[PBEsol] In2Au2Sn3 (I4mm), Hg replacing In (12-fold site), 1 out of 10: substitution energy = 0.03 eV
[r²SCAN+rVV10+SOC] TiPtSe4 (C2/m), 2D form, thickness of 3 layers: electron affinity = 4.91 eV
[r2SCAN] Mo2STe3 (P3m1), neutral Te vacancy (site 4 of 6), 36-atom cell (remark: doubtful): net spin moment of the cell = 0.112 μB, largest spin moment on one atom = 0.037 μB
[r2SCAN] Au4Ag2Li3 (C2/m): volume = 16.3 Å³ per atom
[PBEsol] Al5PAsSb3 (Imm2), (100) surface, d_slab = 8.4 Å: surface energy = 0.67 J/m²
[PBEsol] HfNi2Si2 (I4/mmm), Li replacing Si, 25% Li doping: density of states within about 0.4 eV of the Fermi level = 0.635 states/eV per atom
[r²SCAN+D3(BJ)-ATM] Ag2Cu7 (P-31m) (remark: doubtful: it includes the strain energy of another functional's geometry): energy of formation = 0.12 eV per atom
[TM] Al2S3 (C2/m), (100) surface, d_slab = 14.9 Å: electron affinity = 4.35 eV